First-principles data

Compound  Space group  Case  measured  Theory  Remark  Result
SnCu3  P63/mmc  Mn-on-Cu substitution (MnCu), with 16.7% manganese  -  r²SCAN+rVV10  -  mean density of states in a window of roughly ±0.4 eV centred on E_F 0.309 states/eV per atom; spin polarization near the Fermi level -17.95 %; cell spin magnetic moment 4.107 Bohr magnetons; largest on-site spin moment 3.952 Bohr magnetons
NbNiP2  P63/mmc  -  -  HSE06 hybrid DFT  -  mean density of states in a window of roughly ±0.4 eV centred on E_F 0.306 states/eV per atom
AuNi2CoN  P2/m  -  -  DFT (PBEsol)  -  mean density of states in a window of roughly ±0.4 eV centred on E_F 1.132 states/eV per atom; spin polarization near the Fermi level -42.26 %; largest on-site spin moment 1.302 Bohr magnetons
MgAg2Zn  Fm-3m  -  -  SOGGA  -  mean density of states in a window of roughly ±0.4 eV centred on E_F 0.276 states/eV per atom
SnIn3Ti12  Pmmm  Cd-on-In substitution (CdIn) (site 1 of 2), substituted fraction x = 1/6  -  r2SCAN meta-GGA  -  mean density of states in a window of roughly ±0.4 eV centred on E_F 1.339 states/eV per atom
AgCu3Al6  P3m1  Si substituting for Al (site 2 of 6), 1 in 18  -  DFT-LDA  -  mean density of states in a window of roughly ±0.4 eV centred on E_F 0.297 states/eV per atom
VB3  R-3m  neutral vanadium vacancy (Vac_V), 32 atoms/cell  -  HSE06 hybrid DFT  -  mean density of states in a window of roughly ±0.4 eV centred on E_F 0.217 states/eV per atom
D03 GaFe3  Fm-3m  -  ordered moment 1.5 μB (for Fe, 298 K, site A)  DFT-LDA  -  mean density of states in a window of roughly ±0.4 eV centred on E_F 1.108 states/eV per atom; spin polarization near the Fermi level -26.10 %; largest on-site spin moment 2.377 Bohr magnetons
In3AgAu3Pd2  P-62m  neutral antisite In on the Au sublattice (InAu), 27 atoms/cell  -  r²SCAN+rVV10  -  mean density of states in a window of roughly ±0.4 eV centred on E_F 0.305 states/eV per atom
TaScN2  P63/mmc  vanadium-on-Sc substitution, substituted fraction x = 1/8  -  DFT (PBEsol)  -  mean density of states in a window of roughly ±0.4 eV centred on E_F 0.143 states/eV per atom; spin polarization near the Fermi level 68.78 %; cell spin magnetic moment 2.057 Bohr magnetons; largest on-site spin moment 1.703 Bohr magnetons
W  Pm-3n  Al substituting for W (12-fold site), 1 in 32  -  SG4  -  mean density of states in a window of roughly ±0.4 eV centred on E_F 0.460 states/eV per atom
Zr2CN  P3m1  neutral C vacancy (VC) (site 3 of 3), 36 atoms/cell  -  DFT (PBEsol)  -  mean density of states in a window of roughly ±0.4 eV centred on E_F 0.270 states/eV per atom
InSc3S  Pm-3m  neutral H at an interstitial site (H_i), 40 atoms/cell  -  r2SCAN meta-GGA  -  mean density of states in a window of roughly ±0.4 eV centred on E_F 0.574 states/eV per atom
Ti3Se4  P63/m  Hf-on-Ti substitution (HfTi), substituted fraction x = 1/12  -  HSE06 hybrid DFT  doubtful: the average over energy may be far from the value at the Fermi level itself, and can even change the other way  mean density of states in a window of roughly ±0.4 eV centred on E_F 0.358 states/eV per atom
RuNb3  P4/mmm  -  -  optB88-vdW  -  mean density of states in a window of roughly ±0.4 eV centred on E_F 0.652 states/eV per atom
Si4CGe3  P-4m2  -  -  HSE06 hybrid DFT  -  mean density of states in a window of roughly ±0.4 eV centred on E_F 0.031 states/eV per atom
B2 AlNi  Pm-3m  Sb-on-Al substitution (SbAl), substituted fraction x = 1/16  -  DFT-LDA  -  mean density of states in a window of roughly ±0.4 eV centred on E_F 0.391 states/eV per atom
AgCuBrCl3  P1  -  -  r²SCAN+D3(BJ)  doubtful: a missing or small moment may come from starting with too little spin, or none  mean density of states in a window of roughly ±0.4 eV centred on E_F 0.625 states/eV per atom
Pd3MgSr2Ge4  P-4m2  neutral Ge vacancy (VGe) (site 1 of 3), 30 atoms/cell  -  DFT (PBEsol)  -  mean density of states in a window of roughly ±0.4 eV centred on E_F 0.500 states/eV per atom
AlPt5Hf  P4/mmm  neutral antisite Pt on the Hf sublattice (PtHf), 28 atoms/cell  -  DFT (PBEsol)  -  mean density of states in a window of roughly ±0.4 eV centred on E_F 0.560 states/eV per atom
ordered Ta3W0.5Mo0.5  I4/mmm  -  -  N12  -  mean density of states in a window of roughly ±0.4 eV centred on E_F 1.103 states/eV per atom
CuPt8Y3  P1  neutral O at an interstitial site (O_i), 36 atoms/cell  -  HSE03  -  mean density of states in a window of roughly ±0.4 eV centred on E_F 0.438 states/eV per atom
ordered Ta0.5Nb1.5CN  P-6m2  neutral O at an interstitial site (O_i), 32 atoms/cell  -  r2SCAN meta-GGA  -  mean density of states in a window of roughly ±0.4 eV centred on E_F 0.328 states/eV per atom
Heusler AlCo2Ta  -  Si-on-Al substitution (SiAl), substituted fraction x = 1/8  -  r2SCAN meta-GGA  -  mean density of states in a window of roughly ±0.4 eV centred on E_F 0.180 states/eV per atom; spin polarization near the Fermi level 98.68 %; cell spin magnetic moment 17 Bohr magnetons; largest on-site spin moment 1.213 Bohr magnetons
NiMo2Ti3  P4/mmm  neutral Mo vacancy (VMo), 24 atoms/cell  -  HSE06 hybrid DFT  -  mean density of states in a window of roughly ±0.4 eV centred on E_F 0.799 states/eV per atom
NiPd3Si4  Pm  neutral antisite Si on the Pd sublattice (SiPd) (site 3 of 3), 32 atoms/cell  -  r²SCAN+SOC  -  mean density of states in a window of roughly ±0.4 eV centred on E_F 0.288 states/eV per atom
Co8MoTaTi2  Pmm2  vanadium-on-Ti substitution (next to 12 Co, 2 Ta and 2 Ti), substituted fraction x = 1/4  -  DFT (PBEsol)  -  mean density of states in a window of roughly ±0.4 eV centred on E_F 1.557 states/eV per atom; spin polarization near the Fermi level -8.21 %; cell spin magnetic moment 4.571 Bohr magnetons; largest on-site spin moment 0.346 Bohr magnetons
Ti2Zr4HfN7  R3m  C-on-N substitution (CN) (site 2 of 7), with 4.76% carbon  -  HISS  -  mean density of states in a window of roughly ±0.4 eV centred on E_F 0.288 states/eV per atom
1T-SiTe2  -  Br-on-Te substitution (BrTe), substituted fraction x = 1/18  -  rev-vdW-DF2  -  mean density of states in a window of roughly ±0.4 eV centred on E_F 0.455 states/eV per atom
ZnGeH6  R-3  Cu-on-Zn substitution (CuZn), substituted fraction x = 1/4  -  DFT (PBEsol)  -  mean density of states in a window of roughly ±0.4 eV centred on E_F 0.087 states/eV per atom
Ca4Ag2InGa  R-3m  Hg substituting for Ga, 1 in 4  -  optPBE-vdW  -  mean density of states in a window of roughly ±0.4 eV centred on E_F 0.657 states/eV per atom
NbAu2  P6/mmm  -  -  DFT-LDA  -  mean density of states in a window of roughly ±0.4 eV centred on E_F 0.382 states/eV per atom